GaAlNP (P3m1, No. 156), (11-20) surface, 3.5 Å thick layer
functional: HSEsol
ionization potential: 6.29 eV